Simulation summary

Compound; Symmetry; Functional; Hole effective mass along a direction 5° from [1−10] [m_e]; Hole effective mass at 7° from the normal to the ab plane [m_e]
GeO2; P1; r2SCAN meta-GGA; 4.6; 10